MACE-MPA-0 (machine-learned potential) predicts that Ta3NbP4 [C2, no. 5] has a vt (polycrystal) of 3.530 km s⁻¹ and a Debye temperature derived from elastic moduli of 468.1 K. MACE-MPA-0 (machine-learned potential) predicts that ScInO3 [R3c, no. 161] has a vt (polycrystal) of 3.614 km s⁻¹ and a Debye temperature derived from elastic moduli of 516.6 K. MACE-MPA-0 (machine-learned potential) predicts that Eu4Se3S [Pm-3m] has a vt (polycrystal) of 2.174 km s⁻¹ and a Debye temperature derived from elastic moduli of 236.3 K. PET-OMat-S (machine-learned potential) gives HfZrTi2Ge2Si6 [C2, no. 5] a vt (polycrystal) of 3.839 km s⁻¹ and a Debye temperature derived from elastic moduli of 503.0 K. MACE-MPA-0 (machine-learned potential) gives Co4AlSiO8 [F-43m, no. 216] a vt (polycrystal) of 3.314 km s⁻¹ and a Debye temperature derived from elastic moduli of 514.5 K. SevenNet-l3i5 (machine-learned potential) predicts that YLuV2O8 [I-4, no. 82] has a vt (polycrystal) of 3.115 km s⁻¹ and a Debye temperature derived from elastic moduli of 455.6 K. Stillinger-Weber (force field) gives Hg3Zn3Se3TeS2 [P31m] a vt (polycrystal) of 1.937 km s⁻¹ and a Debye temperature derived from elastic moduli of 220.6 K. PET-MAD-S 1.6 (machine-learned potential) predicts that Sc3In2GaN6 [P2/m, no. 10] has a vt (polycrystal) of 4.202 km s⁻¹ and a Debye temperature derived from elastic moduli of 618.2 K. SevenNet-l3i5 (machine-learned potential) predicts that Hf8Al3Ga [P422, no. 89] has a vt (polycrystal) of 1.787 km s⁻¹ and a Debye temperature derived from elastic moduli of 219.8 K. PBEsol predicts that In3GaP2As2 [Pm, no. 6] has a vt (polycrystal) of 2.457 km s⁻¹ and a Debye temperature derived from elastic moduli of 278.0 K. PET-OMat-S (machine-learned potential) gives CsRbSn4Cl5Br5 [P1] a vt (polycrystal) of 1.051 km s⁻¹ and a Debye temperature derived from elastic moduli of 105.7 K. PET-MAD-S 1.6+D3(BJ) (machine-learned potential) predicts that La6Ag2SiGeS14 [P3, no. 143] has a vt (polycrystal) of 2.521 km s⁻¹ and a Debye temperature derived from elastic moduli of 296.3 K. PBE predicts that SnGeSTe [Cm, no. 8] has a vt (polycrystal) of 1.907 km s⁻¹ and a Debye temperature derived from elastic moduli of 209.3 K. PET-OMat-S (machine-learned potential) predicts that LaPdPt4 [Cmmm, no. 65] has a vt (polycrystal) of 2.108 km s⁻¹ and a Debye temperature derived from elastic moduli of 263.7 K. MACE-MPA-0 (machine-learned potential) predicts that Sn4S5TeSe2 [Cm, no. 8] has a vt (polycrystal) of 2.086 km s⁻¹ and a Debye temperature derived from elastic moduli of 231.7 K. PET-OMat-S (machine-learned potential) gives Hf2NbC3 [Immm] a vt (polycrystal) of 4.000 km s⁻¹ and a Debye temperature derived from elastic moduli of 573.0 K.